Simulation summary

crystal & space group & case & theory & result \\
\hline
CePt$_4$In & F$\bar{4}$3m & -2% (001) biaxial strain & r2SCAN meta-GGA & volumetric mass density 15.79 g cm⁻³; mean nearest-neighbor separation 2.786 Å; minimum first-shell distance around Ce 3.113 Å; maximum first-shell bond length around cerium 3.284 Å; strain along the (001) plane normal 2.422 % \\
C6H4Br2O2Se & Pc & at 1 GPa & r²SCAN+D3(BJ) & lowest zone-center optical phonon frequency (negative if imaginary) 26.75 cm^-1 \\
Sr4Pb3O10 & I4/mmm & - & WC & density of states N(E) averaged over approximately E$_F$ ± 0.4 eV 0.405 states/eV per atom \\
CaAgZnSi$_2$ & I$\bar{4}$m2 & - & MACE-MPA-0 (machine-learned potential) & ΔE$_f$ -0.3 eV per atom \\